According to DFT-r2SCAN, Sc4In3N7 (R3m) has a volume per atom of 11.9 Å^3/atom.
According to DFT-PBEsol, orthorhombic VMo$_2$WC$_4$ (Pmm2, no. 25) has a volume per atom of 9.9 Å^3/atom.
According to MACE-MPA-0 (machine-learned potential), Ag2Al2SeS3 (C2) has a volume per atom of 22.7 Å^3/atom.
According to DFT-HSE06, tetragonal Ga$_2$Sr$_3$O$_6$ (I4/mmm, no. 139) has a volume per atom of 13.6 Å^3/atom.